{"formula": "Zr5SnGe2", "sg": "I4/mcm, No. 140", "xc": "DFT (r2SCAN)", "electrons per atom (filled shells, Ge 4s)": 1.3, "band centre from the Fermi level (filled shells, Ge 4s) [eV]": -8.88, "electrons per atom (filled shells, Ge 4p)": 3.0, "band centre from the Fermi level (filled shells, Ge 4p) [eV]": -2.83}
{"formula": "Sr6As2PI3", "sg": "C2/m, No. 12", "xc": "r²SCAN+rVV10", "electrons per atom (filled shells, I 5p)": 5.7, "band centre from the valence band top (filled shells, I 5p) [eV]": -3.70}
{"formula": "MgZrAgIn", "sg": "Pmmm, No. 47", "xc": "DFT (r2SCAN)", "electrons per atom (filled shells, In 5p)": 2.8, "band centre from the Fermi level (filled shells, In 5p) [eV]": -2.33}
{"formula": "CrPd2Au6", "sg": "C2/m, No. 12", "xc": "DFT (r2SCAN)", "electrons per atom (filled shells, Cr 3d)": 4.9, "band centre from the Fermi level (filled shells, Cr 3d) [eV]": -1.44, "electrons per atom (filled shells, Pd 4d)": 9.5, "band centre from the Fermi level (filled shells, Pd 4d) [eV]": -2.32, "electrons per atom (filled shells, Au 5d)": 9.7, "band centre from the Fermi level (filled shells, Au 5d) [eV]": -4.32}
{"formula": "YUC2", "sg": "R-3m, No. 166", "xc": "DFT (r2SCAN)", "electrons per atom (filled shells, Y 4d)": 1.7, "electrons per atom (filled shells, U 6d)": 2.7, "electrons per atom (filled shells, U 5f)": 2.5, "band centre from the Fermi level (filled shells, U 5f) [eV]": -1.00, "electrons per atom (filled shells, C 2p)": 3.1, "band centre from the Fermi level (filled shells, C 2p) [eV]": -1.74}
{"formula": "Rb6Mn2CrCl12", "sg": "I4/mmm", "xc": "r²SCAN+U+rVV10", "electrons per atom (filled shells, Rb 4p)": 6.0, "band centre from the Fermi level (filled shells, Rb 4p) [eV]": -11.91, "electrons per atom (filled shells, Mn 3d)": 5.2, "band centre from the Fermi level (filled shells, Mn 3d) [eV]": -5.36, "electrons per atom (filled shells, Cr 3d)": 4.6, "band centre from the Fermi level (filled shells, Cr 3d) [eV]": -2.91}
{"formula": "FeNiGa", "sg": "P3m1", "xc": "DFT (r2SCAN)", "electrons per atom (filled shells, Fe 3d)": 6.8, "band centre from the Fermi level (filled shells, Fe 3d) [eV]": -2.73, "electrons per atom (filled shells, Ni 3d)": 8.9, "band centre from the Fermi level (filled shells, Ni 3d) [eV]": -2.44, "electrons per atom (filled shells, Ga 4s)": 1.2, "band centre from the Fermi level (filled shells, Ga 4s) [eV]": -7.74}
{"formula": "Ti2Ir2PdCuAl2", "sg": "P-4m2, No. 115", "xc": "DFT (r2SCAN)", "electrons per atom (filled shells, Ti 3d)": 2.8, "band centre from the Fermi level (filled shells, Ti 3d) [eV]": -2.73, "electrons per atom (filled shells, Ir 5d)": 8.1, "band centre from the Fermi level (filled shells, Ir 5d) [eV]": -3.50, "electrons per atom (filled shells, Pd 4d)": 9.2, "band centre from the Fermi level (filled shells, Pd 4d) [eV]": -4.18}